First-principles data

GaPd₈Si₂ (space group C2/m, monoclinic); DFT (r2SCAN); density of states at the Fermi level 0.37 per eV per atom